Q: What does transition-state theory on rev-vdW-DF2//r2SCAN+rVV10 give for the reaction benzaldehyde → C7H6O(CH3)* (in which the surface's Si-C bond parts, with what it took from the surface in brackets) on methylated amorphous SiO2 (a model of SiOCH), with 2.8 Si-CH3 and 1.4 OH per nm² (1.45 nm² cell, gas at 10 Pa) (remark: this method missed its lab check on sticking probabilities; a lower, reacted state exists; one patch of a glass that a learned potential made; the slab may have a lower form; with estimated vibrations)?
A: The log10(r_net / s⁻¹) per site at 150 °C, competing reactions neglected is -26.9, the log10(r_net / s⁻¹) per site at 250 °C, competing reactions neglected is -22.0, the log10(r_net / s⁻¹) per site at 350 °C, competing reactions neglected is -18.7 and the log10(r_net / s⁻¹) per site at 450 °C, competing reactions neglected is -16.3.